Calculated properties

Q: What does hybrid DFT (HSE06) give for intermetallic Mn2Co3Tl (No. 65) (remark: doubtful: it relaxed to a cell whose proportions differ from the given one's by over 8%)?
A: The volume per atom is 15.3 Å³ per atom.

Q: What does r²SCAN+SOC give for TaZr2Ge6 (tantalum zirconium germanide) (No. 21)?
A: The volume per atom is 17.3 Å³ per atom.